With DFT (r2SCAN), we obtain for the Si-terminated fluorite CoSi2(111) / Si-terminated fluorite NiSi2(111) junction (from bottom to top, strain no more than 0.7%, close-packed rows aligned) (remark: an idealized interface) a net Bader charge per area of the lower CoSi2 of -0.2 e/nm² and a net Bader charge per area of the upper NiSi2 of 0.2 e/nm².
With DFT (r2SCAN), we obtain for the Si-terminated fluorite CoSi2(111) / 4 atomic planes of hcp Ru(0001) / Si-terminated fluorite CoSi2(111) junction (stack listed bottom to top, 7:13:7 surface unit cells, maximum strain 1.3%, twist between close-packed rows of successive crystals 5° then 5°, leads aligned) (remark: an idealized interface) a net Bader charge per area of the lower CoSi2 of 2.4 e/nm², a net Bader charge per area of the Ru of -4.7 e/nm² and a net Bader charge per area of the upper CoSi2 of 2.4 e/nm².